With PET-MAD, anharmonic (SCPH), static frequency at 300 K, on a structure that the potential relaxed and DFT didn't, we obtain for ThZrF8 in P-4 (temperature: 300) a static frequency of the lowest Γ-point optical phonon at room temperature from SCPH with a machine-learned potential of 69 1/cm. Calculations on PdH in Fm-3m (temperature: 300) with PET-OMAD, anharmonic (SCPH), static frequency at 300 K (on a structure that the potential relaxed and DFT didn't) yield a static frequency of the lowest Γ-point optical phonon at room temperature from SCPH with a machine-learned potential of 461 1/cm. Calculations on MgZrF6 in Fm-3m (temperature: 300) with PET-MAD, anharmonic (SCPH), static frequency at 300 K, on a structure that the potential relaxed and DFT didn't yield a static frequency of the lowest Γ-point optical phonon at room temperature from SCPH with a machine-learned potential of 20 1/cm. With PET-OMAD, anharmonic (SCPH), static frequency at 300 K (on a structure that the potential relaxed and DFT didn't), we obtain for KIF6 in R-3 (temperature: 300) a static frequency of the lowest Γ-point optical phonon at room temperature from SCPH with a machine-learned potential of 27 1/cm.